{"compound": "Mg2Pt9Sb", "space_group": "P4/mmm", "system": "neutral Pt vacancy (site 2 of 4), 24-atom cell", "method": "DFT-r2SCAN", "avg. 1NN radial relaxation around the defect (+ outward, − inward) [angstrom]": -0.032, "maximum host-atom displacement Δr_max [angstrom]": 0.140}
{"compound": "In7P5Sb2", "space_group": "P1", "system": "neutral P vacancy defect (site 4 of 5), 28-atom supercell", "method": "DFT-r2SCAN", "avg. 1NN radial relaxation around the defect (+ outward, − inward) [angstrom]": -0.171, "maximum host-atom displacement Δr_max [angstrom]": 0.559}